Computed values

1. MoSeTe, Bi substituting for Te in a sheet, 1 in 12: DFT (LDA) (remark: doubtful) total spin magnetic moment of the cell 0.000 Bohr magnetons, largest local spin magnetic moment μ_spin 0.000 Bohr magnetons
2. YSeO3F in P21/m, No. 11, (010) slab, thickness t = 7.0 Å: hybrid DFT (HSE06) E_vac − E_CBM 1.76 eV
3. RbKCd2As2 in P-3m1, neutral Rb vacancy, 24-atom cell, from the pure elements: rSCAN (remark: doubtful: it includes the strain energy of another functional's geometry) formation energy 2.16 eV
4. InZnBa2 in Fm-3m, No. 225, (110) slab, thickness t = 5.8 Å: DFT (r2SCAN) DOS within ~0.2 eV of EF 1.073 states/eV per atom